r²SCAN+rVV10 predicts that an aluminum interstitial in zinc telluride (ZnTe) (remark: the guest may have taken a host atom's site; this charge state isn't settled) has a distance from the Al atom to its nearest neighbour, Te (charge +2) of 2.65 Å.

DD-RSH-CAM predicts that substitutional aluminum on the antimony site in tellurantimony (antimony tritelluride) has a distance from the Al atom to its nearest neighbour, Te (charge 0) of 2.79 Å and a displacement of the Al atom from the lattice site (charge 0) of 0.20 Å.

r²SCAN+rVV10 predicts that substitutional aluminum on the molybdenum site in hexagonal molybdenum(IV) telluride (remark: this charge state isn't settled) has a distance from the Al atom to its nearest neighbour, Te (charge +1) of 2.66 Å, a displacement of the Al atom from the lattice site (charge +1) of 0.93 Å, a distance from the Al atom to its nearest neighbour, Te (charge 0) of 2.68 Å and a displacement of the Al atom from the lattice site (charge 0) of 0.35 Å.

HSE06 predicts that interstitial Al in α-GeTe in R3m (remark: this charge state isn't settled) has a distance from the Al atom to its nearest neighbour, Te (charge +3) of 2.65 Å and a distance from the Al atom to its nearest neighbour, Ge (charge +1) of 2.46 Å.